r2SCAN gives an isolated W impurity in Hf4N5 (No. 87) a heat of solution of W on Hf's site of 0.92 eV, a heat of solution of W on Hf's site at saturation of 0.92 eV and a change of volume by one atom of W on Hf's site of -3.3 Å³.